Simulation summary

crystal & case & theory & remark & result \\
\hline
a regular As-As bond with added 2 F near the interface of Al2O3 on As-terminated GaAs(001) & 1.0 Å into the GaAs from interface 1, the upper As-terminated (001) face of GaAs against Al2O3 & HISS & one site in one model; the passivant doesn't stay bonded at the defect; the defect moves or rebonds away from this site; not checked against measurements & defect passivation energy with a reservoir of F$_{2}$ molecules and a mid-gap Fermi level in GaAs (negative for an exothermic reaction) -10.12 eV; passivation reaction energy (negative if exothermic) from 2 HF, releasing H2 (Fermi level at mid-gap of GaAs) -4.04 eV \\
Si dangling bond with three N back-bonds plus an added F atom near the interface between Si$_{3}$N$_{4}$ and the polar faces of Al$_{0.25}$Ga$_{0.75}$N & N-face (000$\bar{1}$) Al$_{0.25}$Ga$_{0.75}$N/a-Si$_{3}$N$_{4}$ interface 2, 1.0 Å into the Si$_{3}$N$_{4}$ & HISS & one site in one model; the site was built around H, so may be tight; a lower structure may be missing; not checked against measurements & defect passivation energy with a reservoir of F$_{2}$ molecules and a mid-gap Fermi level in Al$_{0.25}$Ga$_{0.75}$N (negative for an exothermic reaction) -4.85 eV; passivation energy ΔE$_{pass}$ with HF as precursor and 1/2 H$_{2}$ as by-product (negative = exothermic), E$_{F}$ at midgap of Al$_{0.25}$Ga$_{0.75}$N -1.81 eV \\
O vacancy complexed with added fluorine near the interface of a Si$_{4}$O$_{5}$N$_{2}$ film with its Si(001) substrate & z = 4.7 Å into amorphous Si$_{4}$O$_{5}$N$_{2}$, with z = 0 at interface 1 & r²SCAN & one site in one model; its depth differs with its charge; not checked against measurements & defect passivation energy with chemical potentials set by F$_{2}$ molecules (Fermi energy at Si midgap, negative if exothermic) -5.10 eV; energy change on passivation by HF, giving off 1/2 H$_{2}$, with the Fermi level at the centre of the silicon band gap (negative if energy is released) -2.28 eV \\
O vacancy with added F near the interface of SiO$_{2}$ on the polar faces of 4H-SiC & 0.7 Å from interface 2 on the amorphous SiO$_{2}$ side, C-face (000$\bar{1}$) 4H-SiC/SiO$_{2}$ interface & HSE & one site in one model; its depth differs with its charge; not checked against measurements & energy change on passivation with the atomic chemical potential set by F$_{2}$ molecules and the Fermi level at the center of the 4H-SiC bandgap (negative if energy is released) -3.81 eV; passivation reaction energy (negative if exothermic) from HF, releasing 1/2 H$_{2}$, Fermi level at mid-gap of 4H-SiC -0.90 eV \\
near-interfacial V_O defect containing 2 added F atoms, a-HfO$_{2}$ on a-SiO$_{2}$ & z = 5.5 Å into amorphous HfO$_{2}$, with z = 0 at interface 1 & r²SCAN & one site in one model; a lower structure may be missing; not checked against measurements & ΔE of the passivation reaction with F$_{2}$ molecules as reference, E$_{F}$ = midgap of a-HfO$_{2}$ (ΔE < 0 exothermic) -9.02 eV; passivation reaction energy (negative if exothermic) from 2 HF, releasing H$_{2}$, Fermi level at mid-gap of amorphous HfO$_{2}$ -3.38 eV \\
substitutional aluminum (Al_In) with additional fluorine near the a-HfO$_{2}$/a-In$_{2}$O$_{3}$ heterointerface & z = 3.0 Å into amorphous In$_{2}$O$_{3}$, with z = 0 at interface 1 & HISS & one site in one model; not checked against measurements & ΔE of the passivation reaction with F$_{2}$ molecules as reference, E$_{F}$ = midgap of a-In$_{2}$O$_{3}$ (ΔE < 0 exothermic) -2.14 eV; E$_{reaction}$ (passivation by HF, −1/2 H$_{2}$) at E$_{F}$ = E$_{midgap}$ of a-In$_{2}$O$_{3}$, negative for exothermic 0.90 eV \\
Si_2Ge≡Ge• dangling bond with added F, near the SiO$_{2}$/relaxed Si$_{0.5}$Ge$_{0.5}$(001) interface & at a depth of 0.9 Å in the Si$_{0.5}$Ge$_{0.5}$ from interface 1 & r²SCAN & one site in one model; the site was built around H, so may be tight; a lower structure may be missing; not checked against measurements & defect passivation energy with a reservoir of F$_{2}$ molecules and a mid-gap Fermi level in Si$_{0.5}$Ge$_{0.5}$ (negative for an exothermic reaction) -3.96 eV; passivation energy ΔE$_{pass}$ with HF as precursor and 1/2 H$_{2}$ as by-product (negative = exothermic), E$_{F}$ at midgap of Si$_{0.5}$Ge$_{0.5}$ -1.14 eV \\
near-interface V_O–F defect in the a-Al$_{2}$O$_{3}$/β-Ga$_{2}$O$_{3}$($\bar{2}$01) stack & z = 1.4 Å into amorphous Al$_{2}$O$_{3}$, with z = 0 at interface 1 & HISS & one site in one model; a lower structure may be missing; not checked against measurements & passivation reaction energy (negative if exothermic) exchanging atoms with F2 molecules (Fermi level at mid-gap of β-Ga2O3) -4.79 eV; passivation reaction energy (negative if exothermic) from HF, releasing 1/2 H2 (Fermi level at mid-gap of β-Ga2O3) -1.75 eV \\